DFT results

| Compound | Symmetry | System | Method | Remark | Result |
|---|---|---|---|---|---|
| Hg$_2$Cd$_2$ZnTe$_5$ | I$\bar{4}$m2, #119 | hole transport | r2SCAN + SOC | The undoped crystal's own electrons and holes change the coefficient by 10 μV/K or more up to 10¹⁹ per cm³ at 600 K and up to 10¹⁹ at 900 K, and the second set's often at heavier doping and lower temperature too. Those values, of which some even have their sign reversed, hang on the gap, and on giving electrons and holes the same relaxation time. r2SCAN usually makes a gap too narrow. HSE06 gives these bands a gap of 0.60 eV | absolute Seebeck coefficient S(T = 300 K) at doping level N = 1e+18 cm⁻³ 408 μV/K; absolute Seebeck coefficient S(T = 300 K) at doping level N = 1e+19 cm⁻³ 233 μV/K; absolute Seebeck coefficient S(T = 300 K) at doping level N = 1e+20 cm⁻³ 93 μV/K; absolute Seebeck coefficient S(T = 300 K) at doping level N = 1e+21 cm⁻³ 29 μV/K |
| ordered GeSe$_{0.75}$S$_{0.25}$ | Pmn2$_1$, #31 | n-type carriers | HSE06 + SOC | - | absolute Seebeck coefficient S(T = 900 K) at doping level N = 1e+18 cm⁻³ -650 μV/K; absolute Seebeck coefficient S(T = 900 K) at doping level N = 1e+19 cm⁻³ -487 μV/K; absolute Seebeck coefficient S(T = 900 K) at doping level N = 1e+20 cm⁻³ -296 μV/K; absolute Seebeck coefficient S(T = 900 K) at doping level N = 1e+21 cm⁻³ -134 μV/K |
| Nb$_3$Ni$_3$C | Fd$\bar{3}$m, #227 | - | r2SCAN meta-GGA | - | average vibrational frequency of the niobium atoms 159 cm^-1; average vibrational frequency of the nickel atoms 186 cm^-1; average vibrational frequency of the carbon atoms 609 cm^-1 |
| NaLa(CO$_3$)$_2$ | Pmc2$_1$, #26 | - | r2SCAN meta-GGA | signs depend on the cell's orientation | piezoelectric polarisation per unit strain, e$_{15}$ -0.09 C m⁻²; piezoelectric polarisation per unit strain, e$_{24}$ 0.03 C m⁻²; piezoelectric polarisation per unit strain, e$_{31}$ -0.17 C m⁻²; piezoelectric polarisation per unit strain, e$_{32}$ 0.07 C m⁻²; piezoelectric polarisation per unit strain, e$_{33}$ 0.08 C m⁻² |